1. CoNi₂InSb(11-20) surface (space group P-6m2), 4.1 Å slab: HSE06 hybrid DFT DOS within ~0.2 eV of E_F 0.635 states/eV per atom
2. SnAu (space group Pm-3m), (110) surface, 12.3 Å film: DFT (PBEsol) DOS within ~0.2 eV of E_F 0.412 states/eV per atom
3. Pt₃GeBi₅, slab cut parallel to the (10-10) plane, ~11 Å thick, indexed on the ordered crystal's axes: TASK DOS within ~0.2 eV of E_F 0.489 states/eV per atom
4. CaCoSb₂(101) surface (space group P4/nmm), 7.8 Å slab: r2SCAN+rVV10 DOS within ~0.2 eV of E_F 0.540 states/eV per atom, spin polarisation in the vicinity of the Fermi level 14.49 %, maximum local spin moment 2.040 Bohr magnetons
5. NbMnRuIr(110) surface (space group F-43m), 4.4 Å slab: TM DOS within ~0.2 eV of E_F 0.980 states/eV per atom, spin polarisation in the vicinity of the Fermi level 16.79 %, maximum local spin moment 3.634 Bohr magnetons
6. Pd₅Se₄(100) surface (space group P2₁/c), 12.9 Å slab: HSE06 hybrid DFT DOS within ~0.2 eV of E_F 0.363 states/eV per atom
7. TiTaW (space group P3m1): DFT (PBEsol) DOS within ~0.2 eV of E_F 1.127 states/eV per atom, average band velocity magnitude at E_F 3.325 10⁵ m/s, isotropic shear modulus μ (Hill approximation) 73.71 GPa, isotropic Young's modulus in the Voigt–Reuss–Hill (VRH) scheme 197.6 GPa, C11 302.2 GPa, C12 178.2 GPa
8. SrScP, slab cut parallel to the (100) plane, ~10 Å thick, indexed on the ordered crystal's axes, outermost Sc replaced by Y: DFT (PBEsol) DOS within ~0.2 eV of E_F 0.845 states/eV per atom
9. WCuAl(0001) surface (space group P3₁12), 10.6 Å slab: HSE06 hybrid DFT DOS within ~0.2 eV of E_F 0.467 states/eV per atom
10. Co₈Ga (space group I4/mmm): r2SCAN meta-GGA DOS within ~0.2 eV of E_F 0.635 states/eV per atom, spin polarisation in the vicinity of the Fermi level -54.92 %, isotropic shear modulus μ (Hill approximation) 88.97 GPa, isotropic Young's modulus in the Voigt–Reuss–Hill (VRH) scheme 231.8 GPa, C11 357.0 GPa, C12 71.99 GPa
11. LaCuIn₃(100) surface (space group I4mm), 6.8 Å slab: GAM (remark: doubtful) DOS within ~0.2 eV of E_F 0.649 states/eV per atom
12. TaPtSe₃Te (space group Cm): rev-vdW-DF2 DOS within ~0.2 eV of E_F 0.556 states/eV per atom
13. Ca₃Mg₂In₃(010) surface (space group Immm), 9.8 Å slab: r2SCAN meta-GGA DOS within ~0.2 eV of E_F 0.454 states/eV per atom
14. Ti₃Se₂ (space group I4/mmm): r2SCAN+D3(BJ) DOS within ~0.2 eV of E_F 0.417 states/eV per atom
15. AgCu2Al2 (space group P4/mbm), (100) surface, 3.6 Å film: HSE06 hybrid DFT DOS within ~0.2 eV of E_F 0.283 states/eV per atom
16. WMo, slab cut parallel to the (111) plane, about 7 Å thick, with ruthenium in place of the outermost tungsten: DFT (PBEsol) DOS within ~0.2 eV of E_F 1.285 states/eV per atom